DFT results

formula  case  theory  remark  result
As2Te3(100) [C2/m] with a Co2FeAl(111) [Fm-3m] overlayer  -  r2SCAN+rVV10  -  minimum atom–atom distance between film and substrate 2.33 Å; interface dipole potential -0.52 eV
SrTl(110) [Pm-3m] with a Ni3Se2(10-11) [R32] overlayer  -  r2SCAN+rVV10  -  W_sep 1.38 J/m2; minimum atom–atom distance between film and substrate 2.82 Å; work function of Ni3Se2 minus that of SrTl 1.44 eV
Sm/InAlP2(110) interface  -  r2SCAN with HSE06 band edges  this method failed a lab check: a barrier's change between two contacts on one III–V crystal; this method failed a lab check: a barrier's change between two nitrides or other such compounds on Si or Ge; 4f levels left out  Schottky barrier height for electrons 0.83 eV; Schottky barrier height for holes 1.41 eV
TlI(010) [Cmcm] with a Ni2B(110) [I4/mcm] overlayer  -  r2SCAN+rVV10  -  minimum atom–atom distance between film and substrate 2.52 Å; interface dipole potential 1.13 eV
R-3m CuAlO2(01-12) on Pm-3m CsBr(110)  -  r2SCAN+rVV10  -  W_sep 0.59 J/m2; minimum atom–atom distance between film and substrate 2.84 Å; interface dipole potential 1.08 eV
GaAs(111)B [F-43m]/CdS(111)A [F-43m], lattice match 3  -  r2SCAN+rVV10 with dielectric-dependent hybrid r2SCAN band edges  not checked against measurements  barrier height for holes going from GaAs to CdS 1.91 eV; barrier height for electrons going from CdS to GaAs 0.65 eV
PtCoO2(01-12) [R-3m] with a Ta2C(01-11) [P-3m1] overlayer  -  r2SCAN+rVV10  -  W_sep 3.18 J/m2; minimum atom–atom distance between film and substrate 2.00 Å; work function of Ta2C minus that of PtCoO2 -0.44 eV
Ge(001) with an epitaxial BaTiO3 overlayer, with 4 added O atoms  -  r2SCAN+rVV10  an idealized interface; not checked against measurements  reciprocal of the frozen-ion interface capacitance per unit area 9.9 m²/F; interface contribution to EOT (frozen ions) 3.4 Å
Na as an interstitial at the interface of SiO2 on Si(001), model with a dimer  0.42×10¹⁴ per cm²  r2SCAN  includes band bending; an idealized interface; this method failed its lab check  dopant-induced potential step at the SiO2/Si interface (positive when SiO2 bands rise relative to Si) -0.66 eV
crystalline CuNb–a-HfSiO4 interface, interfacial oxygen 4.5 nm⁻²  -  r2SCAN with HSE06 band edges  a learned potential made the glass; doubtful  Schottky barrier height for holes 4.274 eV
Cd(0001)/TaN(001) (rock salt structure) interface  -  r2SCAN+rVV10  -  contact angle 0 degrees; equilibrium interface separation deq 2.72 Å
CaMg2As2(0001) [P-3m1]/NaTmS2(0001) [R-3m]  -  r2SCAN+rVV10 with HSE06 band edges  4f levels left out  barrier height for holes going from CaMg2As2 to NaTmS2 1.22 eV; barrier height for electrons going from NaTmS2 to CaMg2As2 -0.10 eV